First-principles data

Q: What does DFT (PBEsol) give for W<sub>2</sub>CAl (space group R-3m) (cell parameters taken from W<sub>2</sub>CSi)?
A: The DOS within ~0.2 eV of E<sub>F</sub> is 0.865 states/eV per atom and the average band velocity magnitude at E<sub>F</sub> is 3.690 10⁵ m/s.